Calculated properties

r²SCAN+D3(BJ) gives a Zn atom occupying a Hg lattice site in orthorhombic HHgOF [P2_12_12_1, no. 19] (site fraction 1/8) a substitution energy of -2.56 eV.
rev-vdW-DF2 predicts that a Ga atom occupying a Sn lattice site (7-fold site) in rhombohedral Pd2NiSn4 [R-3m, no. 166] (site fraction 1/16) (remark: doubtful: it includes the strain energy of another functional's geometry) has a substitution energy of -0.34 eV.
PET-OMat-S (machine-learned potential) predicts that W substituting for Sc in ScGaAl [P-6m2] (1 in 12) has a substitution energy of 2.77 eV.
r²SCAN+SOC predicts that a Nb atom occupying a Sc lattice site (next to 7 Ga) in orthorhombic Sc4PdGa3 [Pmm2, no. 25] (site fraction 1/16) (remark: doubtful: it includes the strain energy of another functional's geometry) has a substitution energy of 1.03 eV.
SOGGA predicts that a Ge atom occupying a Ni lattice site in cubic Ti2Ni [Fd-3m, no. 227] (site fraction 1/8) (remark: doubtful: it includes the strain energy of another functional's geometry) has a substitution energy of -0.81 eV.
SCAN+rVV10 gives a Bi atom occupying a Te lattice site (site 3 of 8) in trigonal W2MoVTe8 [P3m1, no. 156] (site fraction 1/24) (remark: doubtful: it includes the strain energy of another functional's geometry) a substitution energy of 1.30 eV.
GGA-PBEsol gives an As atom occupying a Ge lattice site (next to 1 C) in orthorhombic ordered Ge2.5Si4.5C [Pmm2, no. 25] (site fraction 1/20) a substitution energy of 0.49 eV.
PET-OMat-S (machine-learned potential) predicts that a Zn atom occupying an Ag lattice site (next to 11 Ag and 1 As) in tetragonal Ag8As [I4/mmm, no. 139] (site fraction 1/24) has a substitution energy of -0.13 eV.
GGA-PBEsol predicts that P substituting for Se (site 2 of 2) in Zn4SSe3 [I-42m] (1 in 12) has a substitution energy of 1.92 eV.
HSE06 hybrid DFT predicts that P substituting for Bi in NiBiTe [P3m1] (1 in 9) has a substitution energy of 0.37 eV.
PET-OMat-S (machine-learned potential) predicts that a P atom occupying a S lattice site (4-fold site) in monoclinic NaAsS2 [Cc, no. 9] (site fraction 1/16) has a substitution energy of 1.58 eV.
r2SCAN meta-GGA predicts that S substituting for P (site 1 of 2) in In3PAs2 [Pm] (1 in 4) (remark: doubtful) has a substitution energy of 0.00 eV.